ZrHfCO (11-20) (R3m), film thickness 9.7 Å / MACE-MPA-0 (machine-learned potential) / surface energy 2.10 J/m²
MgO (Fm-3m), (001) surface, 8.4 Å film / PW91 / surface energy 0.91 J/m² [experiment: surface energy 1.2 J/m² ((001) face, extrapolated to 0 K)]
L10 PdPt (P4/mmm), (101) surface, 9.0 Å film / DFT (PBEsol) / surface energy 1.77 J/m²
Ti3CN2 (10-10) (P-3m1), film thickness 7.9 Å / r2SCAN meta-GGA (remark: doubtful: it includes the strain energy of another functional's geometry) / surface energy 3.19 J/m²
CrTiC2 (11-20) (R-3m), film thickness 8.8 Å / DFT (PBE) (remark: doubtful: it includes the strain energy of another functional's geometry) / surface energy 2.78 J/m²
MoRu (P-6m2), (11-20) surface, 6.8 Å film / PET-OMat-S (machine-learned potential) / surface energy 2.58 J/m²
Cu3AgCo (010) (Imm2), film thickness 5.4 Å / SevenNet-l3i5 (machine-learned potential) / surface energy 1.51 J/m²
Pb2Pd (101) (I4/mcm), film thickness 4.5 Å / r2SCAN+SOC (remark: doubtful: it includes the strain energy of another functional's geometry) / surface energy 0.52 J/m²
B1 ScS (110), film thickness 9.1 Å / optB86b-vdW (remark: doubtful: it includes the strain energy of another functional's geometry) / surface energy 1.29 J/m²
Ga3Ni2 (0001) (P-3m1), film thickness 14.8 Å / DFT (PBEsol) (remark: doubtful: it includes the strain energy of another functional's geometry) / surface energy 1.64 J/m²
ordered Zr0.5Ti0.5O2 (100) (C2/m), film thickness 6.1 Å / DFT (PBEsol) / surface energy 0.61 J/m²
ordered In0.5Al0.5N (110) (I-42d), film thickness 6.6 Å / PET-MAD-S 1.6 (machine-learned potential) / surface energy 1.92 J/m²
Zr2HfN3 (110) (I4/mmm), film thickness 6.9 Å / DFT (PBE) / surface energy 1.39 J/m²
B2 IrAl (Pm-3m), (110) surface, 4.2 Å film / DFT-LDA / surface energy 2.51 J/m²
Al2PSb (P3m1), (11-20) surface, 6.1 Å film / DFT-LDA (remark: doubtful: it includes the strain energy of another functional's geometry) / surface energy 0.72 J/m²
PbTe (010) (P6_3/mmc), film thickness 15.5 Å / DFT (PBEsol) / surface energy 0.31 J/m²
NiSi2 (Fm-3m), (110) surface, 5.8 Å film / revPBE (remark: doubtful: it includes the strain energy of another functional's geometry) / surface energy 1.23 J/m²
Pb3SSeTe (P3m1), (11-20) surface, 6.4 Å film / DFT-LDA / surface energy 0.57 J/m²
B20 NiSi (001), film thickness 6.8 Å / DFT (PBEsol) (remark: doubtful: it includes the strain energy of another functional's geometry) / surface energy 1.37 J/m²
NiCo2Si6 (100) (Immm), film thickness 5.7 Å / SevenNet-0 (machine-learned potential) / surface energy 1.01 J/m²
VTiSi4 (110) (F222), film thickness 6.1 Å / DFT (PBEsol) / surface energy 2.67 J/m²
Al2CuCo (010) (Pmc2_1), film thickness 5.1 Å / DFT (PBE) / surface energy 1.57 J/m²
FeCo (010) (Cmmm), film thickness 4.0 Å / DFT (PBE) / surface energy 2.20 J/m²
ordered Mg0.2Hg0.8S (11-20) (R3m), film thickness 8.4 Å / PET-OMAD-S (machine-learned potential) / surface energy 0.28 J/m²